interstitial O near the interface of Al2O3 on cation-terminated In0.5Ga0.5As(001), 0.7 Å into the In0.5Ga0.5As from interface 2, the lower cation-terminated (001) face of In0.5Ga0.5As against Al2O3, bonded to 1 Al + 1 Ga + 1 In at charge 0, bonded to 1 Al + 1 Ga at charge -2 by TASK (remark: one site in one model; shallow levels aren't counted; the defect moves or rebonds away from this site) → thermodynamically stable charge state for EF at the In0.5Ga0.5As valence band maximum 0.00 e, stable defect charge state at EF = EC of In0.5Ga0.5As -2 e